Calculated properties

Q: What does PET-MAD (a learned potential) give for a Σ19(331) grain boundary in Cu?
A: The grain boundary energy is 0.912 J/m^2 and the excess volume per unit grain boundary area is 0.260 Å.

Task: estimate the LDA (VASP, on a learned potential's structure, mesh ang: 45) result for the (101̄3) grain boundary of ruthenium.
Answer: grain boundary energy 0.848 J/m^2

Q: What does r2SCAN (VASP, on a learned potential's structure, coarse mesh) give for a Σ13(320) molybdenum grain boundary?
A: The grain boundary energy is 1.90 J/m^2.